{"formula": "cesium hexabromoselenate(IV)", "sg": "Fm-3m, #225", "case": "(111) surface plane, 6.2 Å film", "xc": "DFT-LDA", "remark": "doubtful: it includes the strain energy of another functional's geometry", "surface energy [J/m²]": 0.12}
{"formula": "dicesium tin hexaiodide double perovskite", "case": "neutral Cs vacancy (V_Cs), 36-atom cell", "xc": "vdW-DF-cx", "remark": "doubtful", "net spin moment of the cell [μB]": 0.000, "largest spin moment on one atom [μB]": 0.000}
{"formula": "AlW2", "sg": "Fmmm, #69", "case": "(001) surface plane, 6.5 Å film", "xc": "GGA-PBE", "work function [eV]": 5.61}
{"formula": "AgMgZn", "sg": "Cmcm, #63", "xc": "WC", "density of states within about 0.4 eV of the Fermi level [states/eV per atom]": 0.284}